{"compound": "garnet-type Ga₂Ca₃Ge₃O₁₂", "method": "HSE06, on the structure from r2SCANh", "electronic contribution to the relative permittivity at the HSE06 level": 3.34}
{"compound": "orthorhombic HgMgSe₂", "space_group": "#31", "method": "HSE06, on the structure from r2SCANh", "electronic contribution to the relative permittivity at the HSE06 level": 6.26}
{"compound": "monoclinic ZnCsBr₃", "space_group": "#12", "method": "HSE06, on the structure from r2SCAN+rVV10", "electronic contribution to the relative permittivity at the HSE06 level": 2.95}
{"compound": "Gd3YO6", "space_group": "R-3", "method": "HSE06, on the structure from r2SCAN", "electronic contribution to the relative permittivity at the HSE06 level": 3.68}
{"compound": "trigonal HgP₂", "space_group": "#164", "method": "HSE06, on the structure from r2SCAN+D4", "electronic contribution to the relative permittivity at the HSE06 level": 18.97}
{"compound": "orthorhombic Ga₄Bi₂O₉", "space_group": "#55", "method": "HSE06, on the structure from r2SCANh", "electronic contribution to the relative permittivity at the HSE06 level": 4.06}
{"compound": "rhombohedral GaInMgO₄", "space_group": "#160", "method": "HSE06, on the structure from r2SCAN", "electronic contribution to the relative permittivity at the HSE06 level": 3.50}
{"compound": "FeSi-type OsSi", "space_group": "P213", "method": "HSE06, on the structure from r2SCAN", "electronic contribution to the relative permittivity at the HSE06 level": 17.07}
{"compound": "monoclinic Pd₂BaS₃", "space_group": "#11", "method": "HSE06, on the structure from r2SCAN+rVV10", "electronic contribution to the relative permittivity at the HSE06 level": 7.57}
{"compound": "monoclinic ZnCu₂SiSe₃S", "space_group": "#8", "method": "HSE06, on the structure from r2SCANh", "electronic contribution to the relative permittivity at the HSE06 level": 6.79}
{"compound": "tetragonal Sr₂OTe", "space_group": "#129", "method": "HSE06, on the structure from HSEsol", "electronic contribution to the relative permittivity at the HSE06 level": 4.69}
{"compound": "rhombohedral K₃CuC₄N₄", "space_group": "#161", "method": "HSE06, on the structure from r2SCAN+rVV10", "electronic contribution to the relative permittivity at the HSE06 level": 2.45}
{"compound": "Sr2NiMoO6", "space_group": "I4/m", "method": "HSE06, on the structure from r2SCAN+U", "electronic contribution to the relative permittivity at the HSE06 level": 4.73}
{"compound": "triclinic MoLuO₄", "space_group": "#2", "method": "HSE06, on the structure from r2SCAN+rVV10", "electronic contribution to the relative permittivity at the HSE06 level": 5.02}
{"compound": "monoclinic BaBS₃", "space_group": "#14", "method": "HSE06, on the structure from r2SCAN+rVV10", "electronic contribution to the relative permittivity at the HSE06 level": 3.98}
{"compound": "triclinic SiAsS", "space_group": "#2", "method": "HSE06, on the structure from r2SCAN+rVV10", "electronic contribution to the relative permittivity at the HSE06 level": 6.46}
{"compound": "calcite LuBO₃", "method": "HSE06, on the structure from r2SCANh", "electronic contribution to the relative permittivity at the HSE06 level": 3.12}
{"compound": "triclinic V₂Si₂O₇", "space_group": "#2", "method": "HSE06, on the structure from r2SCAN+U", "electronic contribution to the relative permittivity at the HSE06 level": 3.54}
{"compound": "tetragonal Ga₂Te₅", "space_group": "#87", "method": "HSE06, on the structure from r2SCAN+rVV10", "electronic contribution to the relative permittivity at the HSE06 level": 12.59}
{"compound": "hexagonal GaScO₃", "space_group": "#185", "method": "HSE06, on the structure from r2SCAN", "electronic contribution to the relative permittivity at the HSE06 level": 3.88}
{"compound": "monoclinic In₂Te₅", "space_group": "#12", "method": "HSE06, on the structure from r2SCAN+rVV10", "electronic contribution to the relative permittivity at the HSE06 level": 11.75}
{"compound": "monoclinic WO₃", "space_group": "#14", "method": "HSE06, on the structure from r2SCANh", "electronic contribution to the relative permittivity at the HSE06 level": 4.83, "measured": "WO3 (phase not stated): electronic permittivity = 5 (298 K, evaporated film)"}
{"compound": "ZnAlON", "space_group": "Pmc21", "method": "HSE06, on the structure from r2SCAN+rVV10", "electronic contribution to the relative permittivity at the HSE06 level": 3.96}
{"compound": "PbAs2O6", "space_group": "P-31m", "method": "HSE06, on the structure from r2SCAN", "electronic contribution to the relative permittivity at the HSE06 level": 3.92}
{"compound": "monoclinic In₂S₅", "space_group": "#12", "method": "HSE06, on the structure from r2SCAN+rVV10", "electronic contribution to the relative permittivity at the HSE06 level": 7.71}
{"compound": "triclinic WNa₄O₅", "space_group": "#2", "method": "HSE06, on the structure from r2SCAN", "electronic contribution to the relative permittivity at the HSE06 level": 3.06}
{"compound": "alpha-V₂O₅", "method": "HSE06, on the structure from r2SCAN+U", "electronic contribution to the relative permittivity at the HSE06 level": 4.51, "measured": "electronic permittivity = 4"}
{"compound": "cubic Zn₃CdSe₄", "space_group": "#215", "method": "HSE06, on the structure from HSEsol", "electronic contribution to the relative permittivity at the HSE06 level": 6.07}
{"compound": "MgCdO2", "space_group": "R-3m", "method": "HSE06, on the structure from r2SCAN", "electronic contribution to the relative permittivity at the HSE06 level": 3.98}
{"compound": "CaPdF4", "space_group": "I4/mcm", "method": "HSE06, on the structure from r2SCAN+rVV10", "electronic contribution to the relative permittivity at the HSE06 level": 2.56}
{"compound": "Hf2Se3S3", "space_group": "Pm", "method": "HSE06, on the structure from r2SCAN+rVV10", "electronic contribution to the relative permittivity at the HSE06 level": 7.18}
{"compound": "rhombohedral TiBaO₃", "space_group": "#160", "method": "HSE06, on the structure from r2SCAN", "electronic contribution to the relative permittivity at the HSE06 level": 4.85, "measured": "TiBaO3 (P4mm): electronic permittivity = 5.8 (square of refractive index)"}